Calculated properties

We ran HSE06 ΔSCF on r2SCAN geometries on Sr on Hf's site next to Y on Hf's site in HfZrO4 [Pc] (polar orthorhombic phase, Hf and Zr in alternate (001) planes, charge -1, atom: Sr with 8 O at 2.33 to 3.00 Å, part of the defect) (remark: such values missed their lab check, which had only other elements) and found that its Sr 3d core-level binding energy shift relative to substitutional Sr on the Hf site in charge state -2 is 1.13 eV.
We ran PBEsol ΔSCF on r2SCAN geometries on La-site Sr complexed with La-site Si in A-La2O3 (charge -2, atom: Sr with 7 O at 2.44 to 3.03 Å, part of the defect) (remark: such values missed their lab check, which had only other elements) and found that its Sr 3d core-level binding energy shift relative to substitutional Sr on the La site in charge state -1 is 0.29 eV.
When a Li interstitial defect complexed with Hf-site Sr in monoclinic HfO2 [P21/c] (charge -1, atom: Sr with 7 O at 2.28 to 2.51 Å, part of the defect) is calculated with HSE06 ΔSCF on r2SCAN geometries (remark: such values missed their lab check, which had only other elements), the Sr 3d core-level binding energy shift relative to substitutional Sr on the Hf site in charge state -2 is 0.31 eV.